Cu5AgPd2 in I4/mmm, No. 139, neutral silver-site vacancy, 32-atom cell | DFT (r2SCAN) | electronic DOS in a window of about ±0.4 eV centered on the Fermi energy 0.338 states/eV per atom